Computed values

Calculations on Ir on Ga's site in zinc-blende GaP [F-43m] (in its lowest form at each charge) with r²SCAN (remark: the spin is unsure; not checked against measurements) yield an algebraically smallest eigenvalue of Pij, the elastic dipole tensor, in the 0 charge state (positive if the crystal expands) of -7.1 eV, an intermediate principal elastic dipole component, charge 0 (sign convention: positive = expansive) of -6.8 eV and an elastic dipole tensor, max. principal value (q = 0, > 0 for expansion) of 6.1 eV.
With r2SCAN-D4/SMD//B3LYP-D4, we obtain for OH⁻-mediated Ta–O bond scission in the Ta2O5 model cluster TaO(OH)2-OTaO(OH)2 in water (1 extra explicit H2O, 1 M etchant, hydrolysis) (remark: this method missed its lab check; includes the metal's uptake of water; the metal may hold too few waters; with so few waters the separated reactants lie too high, so the etchant seems too reactive; forms with a further bridge, which can be much lower, were left out) a Gibbs free energy of association of the separated reactants into the reactant complex at 25 °C of -117.9 kJ/mol, a G(TS) − ΣG(isolated reactants) for Ta–O bond cleavage at 25 °C of -74.8 kJ/mol and a ΔG of the product complex vs. separated reactants (25 °C) of -76.8 kJ/mol.
With BEEF-vdW on rescaled rev-vdW-DF2 geometries, we obtain for inward diffusion of F at the Si-terminated PtSi(011) surface (axes b < a < c, 1.3 F atoms/nm², from its most stable site up to 2.37 Å deep to that 2.37 to 4.73 Å deep) (remark: not checked against measurements) an overall ΔE‡ (no ZPE correction) of 1.82 eV.
Calculations on one additional H atom incorporated in an amorphous Ta75Si25 matrix (one simulation box, energy maximum along the lowest-barrier percolating route, surrounded by Ta at 1.84, 1.87 and 1.87 Å) with r²SCAN (remark: a learned potential made the glass) yield a lowest of three H normal-mode frequencies (imaginary), host fixed of 733 cm-1, a frequency of the second-lowest of the three hydrogen vibrational modes with the host held fixed of 1345 cm-1 and a highest of the three H vibrational frequencies with host atoms fixed of 1950 cm-1.
Calculations on a Ga atom (neighbours O at 1.74, 1.76 and 1.79 Å; nearest metal Zn at 3.02 Å; 2.45 Å from the defect) at an O vacancy (charge +2; the missing O was bonded to 1 Ga and 2 Zn; nearest metals Zn at 2.4 Å, Ga at 2.4 Å, Zn at 3.0 Å, Zn at 3.2 Å and Zn at 3.5 Å) in amorphous Ga-Zn mixed oxide with a molar Ga-to-Zn ratio of 1:2 with r²SCAN (remark: not checked against measurements; a learned potential made the glass; without the cell's charged background, about 0.2 eV higher per unit of positive charge; with the core hole its sign may differ) yield an initial-state ΔBE(Ga 1s) vs. the Ga mean in the defect-free film of 0.73 eV and a Ga 1s binding energy shift without final-state effects, relative to the same atom in the absence of the defect of 1.50 eV.
Calculations on the aqueous cleavage of the Si-N bond of SiF3-NHSiH3 (a cluster model of silicon nitride) by HF2⁻ (4 further explicit waters, etchant at 1 mol/L, associative path) with PBE0-D3(BJ)/SMD//B3LYP-D4 (remark: this method missed its lab check; ωB97M-V's Si-N barriers are far below those from measured etch rates) yield a largest free energy barrier at 25 °C measured from the reactants or any preceding minimum of 28.4 kJ/mol and a log10 of the pseudo-first-order Eyring rate constant per bond in s⁻¹ at 25 °C and 1 mol/L etchant of 7.8.
Calculations on Ta on Al's site in InAlP2 [P-4m2] with HSE06 (remark: a charge may not be stable) yield a minimum stable charge q_min of -1 e.
Calculations on the etch step (*O)3Si(OH) + HF(g) + H2O(g) → (*O)3SiF + H2O(g) + H2O(g) (HF replacing OH, with H2O as the proton's relay) on α-quartz SiO2(10-10) with 7.6 vicinal silanols per nm² (1.31 nm² cell) with r2SCAN+rVV10 (remark: not checked against measurements) yield a total binding energy of the two coadsorbed reactants relative to the free molecules and surface (negative if bound) of -1.47 eV, an E(separated products) − E(separated reactants) of 0.03 eV, an energy of the adsorbed products relative to the separated reactants of -1.47 eV and an E(both gaseous products desorbed) − E(both adsorbed) of 1.50 eV.
With PBEsol ΔSCF on r2SCAN+rVV10 geometries, we obtain for a surface Rh atom (bonded to 9 Rh, and to O of the adsorbate; 0.1 Å above the adsorbate-free surface's top heavy atom) beside intact adsorbed SiMe3(OH) on clean Rh(111) (coverage 1.01 × 10¹⁴ cm⁻²) (remark: its lab check passed, but had no case like this) a Rh 3d5/2 BE (vs. EF, one-point calibration to experiment) of 307.00 eV and a binding energy offset of the rhodium 3d5/2 photoemission peak from the substrate's own peak of -0.22 eV.
Calculations on a defect pair of Na at the Mg position and B at the Mg position in magnesia (charge -1, spin 1/2, about Cs symmetry, nucleus: O with 6 Mg at 2.05 to 2.12 Å, 4.2 Å from the atom with the most spin, mean of 2 alike) with r2SCAN on HSE06 geometries (remark: in a test radical the isotropic part was over 25% off the all-electron value) yield a ¹⁷O A_iso of -8.39 MHz and a ¹⁷O anisotropic HFCC A_aniso (A∥ = A_iso + 2A_aniso) of -0.38 MHz.
Calculations on Mo at the Ti position in antiferrodistortive STO (spin state with total moment 1 μB for defect charge +1 and 2 μB for defect charge 0) with r²SCAN (remark: depends on the cell's size; may include a distortion of the host itself; such energies were too low in their lab check) yield an E_opt (vertical), electron photoionization to the conduction band from charge 0 of 0.82 eV and a vertical transition energy for radiative hole capture, initial charge state 0 of 1.48 eV.
Calculations on a defect pair of an interstitial H atom and a Ge-site vacancy in hexagonal germania (C1-symmetric defect with net charge -3) with r²SCAN yield a d(H–O) at the defect (72-atom host supercell, 1 k-point) of 1.051 Å, a d(H···O) to the closest acceptor faced by the defect H (72-site supercell, 1 k-point) of 1.482 Å and a total magnetic moment (spin contribution) of 0 Bohr magnetons.